Computed values

monoclinic Sc3WN5 (C2/c); DFT (r2SCAN); ΔE_f: -1.49 eV per atom
ThFeRu2B2 (P-6m2); DFT (r2SCAN); volume: 15.5 Å³ per atom
rhombohedral CoRu3 (R-3m); DFT (r2SCAN) (remark: the magnetic order is undecided); largest atom-resolved magnetic moment: 2.05 μB; magnetisation μ_0M: 0.42 T; Fermi-level spin polarization magnitude: 20 %; energy advantage of parallel spin alignment over the best alternative arrangement: 0.0 meV per magnetic atom
monoclinic manganous thiocyanate (Mn(SCN)2) (C2/m); r²SCAN+rVV10; E(trial's own order) − E(lowest order found, collinear or not): 0.0 meV per magnetic atom; stabilisation energy of non-collinear magnetic order at fixed crystal structure: 0.0 meV per magnetic atom; energy gain of noncollinear order over the lowest collinear state: 0.0 meV per magnetic atom; energy gain of noncoplanar order over the lowest coplanar or collinear state: 0.0 meV per magnetic atom; E_FM − E_min (minimum over collinear and non-collinear orders): 52 meV per magnetic atom; magnetization allowing for noncollinear spins: 0.00 T
orthorhombic bismuth sesquioxide (Bi2O3) (Pnma); DFT (r2SCAN); ΔE_f: -1.25 eV per atom; vs experiment: Bi2O3 (P21/c): formation enthalpy = -577 kJ/mol, or -1.196 eV/atom (298 K)
triclinic Zr3O7 (P-1); r²SCAN+rVV10; total magnetic moment per atom: 0.00 μB/atom
tetragonal MnCo2As2 (P4mm); r²SCAN+rVV10; ρ_calc: 6.94 g/cm^3; cohesive energy: 4.07 eV per atom; DOS at E_F: 0.363 per eV per atom
monoclinic Cs8CrO5(N3)3F (C2); DFT (r2SCAN); total magnetic moment per atom: 0.00 μB/atom
orthorhombic Rb7Cu6O13 (Cmcm); r²SCAN+U; shear modulus: 13 GPa; Young's modulus E: 32 GPa
monoclinic ZrWTe4 (C2/m); r²SCAN+rVV10; ρ_calc: 7.53 g/cm^3; energy relative to the most stable decomposition products: 98 meV per atom; cohesive energy: 4.55 eV per atom; DOS at E_F: 0.28 per eV per atom
triclinic AgSbF8 (P-1); optB86b-vdW; ΔE_f: -1.77 eV per atom
tetragonal GaHf3N5 (I-4m2); DFT (r2SCAN); ΔE_f: -1.40 eV per atom
trigonal La4O5 (P-3m1); DFT (r2SCAN); calculated electronic band gap: 0.47 eV
BiRuO4 (Pbcn); DFT (r2SCAN); ρ_calc: 7.63 g/cm^3; energy relative to the most stable decomposition products: -36 meV per atom; cohesive energy: 4.53 eV per atom
rutile-type zirconium(IV) oxide; DFT (r2SCAN); ρ_calc: 5.30 g/cm^3; energy relative to the most stable decomposition products: 62 meV per atom; cohesive energy: 7.47 eV per atom; vs experiment: ZrO2 (phase not stated): density = 6.1 g/cm³ (ceramic, hot isostatically pressed), cohesive energy = 7.573 eV per atom (heats of formation)
monoclinic MgBe8P6 (P2/c); DFT (r2SCAN); volume: 13.6 Å³ per atom